Compound; Space group; Case; Theory; Remark; Result
Cu2ZnIn2Se5; Cm, monoclinic; -; MACE-MPA-0 (machine-learned potential); -; E_f -0.50 eV atom⁻¹
V2Zn3HgGa2; Fmmm, orthorhombic; -; r2SCAN+SOC; -; E_f -0.04 eV atom⁻¹
cobalt yellow (K3CoN6O12); -; H(i)⁰, 44-atom cell; OFR2; -; "net μ_spin per cell 1 μB; maximum site-projected spin moment 0.306 μB"
PbAl2ZrO6 (11-20); P-3m1, trigonal; 6.9 Å film; hybrid DFT (HSE06); -; computed minimum vertical band gap 2.707 eV
CaYAgAl; F-43m; -; DFT (r2SCAN); -; atomic volume 24.5 Å^3/atom
Sc5SiSe4; I4/m, tetragonal; -; PET-MAD-S 1.6 (machine-learned potential); -; atomic volume 20.5 Å^3/atom
TbCuGe; P63mc, hexagonal; -; DFT (PBEsol); -; "mean density of states in a window of roughly ±0.2 eV centred on E_F 2.484 states/eV per atom; spin polarization ratio near the Fermi energy -92.02 %; maximum site-projected spin moment 5.885 μB"
YbPb (101); P4/mmm, tetragonal; 5.5 Å film; MS-PBEl; doubtful; mean density of states in a window of roughly ±0.2 eV centred on E_F 0.474 states/eV per atom
Hf2Ge; I4/mcm; Sc substituting for Hf, 1 in 16; rev-vdW-DF2; doubtful: it includes the strain energy of another functional's geometry; substitutional energy 0.20 eV
La2Ir4Sn3Sb; P-4m2, tetragonal; V(Sn)⁰ (4-fold site), 30-atom cell; DFT (r2SCAN); -; "average nearest-neighbor outward relaxation at the defect site -0.034 Å; maximum host-atom displacement Δr_max 0.118 Å"
Fr2PtTe2; Immm, orthorhombic; Fr(i)⁰, 35-atom cell, from the pure elements; DFT (LDA); doubtful: it includes the strain energy of another functional's geometry; E_form 0.86 eV
TiNb2Ga4 (101); I4/mmm, tetragonal; 8.4 Å film; DFT (r2SCAN); -; mean density of states in a window of roughly ±0.2 eV centred on E_F 0.583 states/eV per atom